orthorhombic In<sub>2</sub>NAs (Pmn2<sub>1</sub>), (100) surface plane, 7.8 Å thick layer by PBE+D3(BJ) => ionization potential (IP) 5.08 eV
beta-InSe, ultrathin sheet, 2L by PET-OMat-S+D3(BJ) (machine-learned potential) => cleavage energy 0.32 J/m2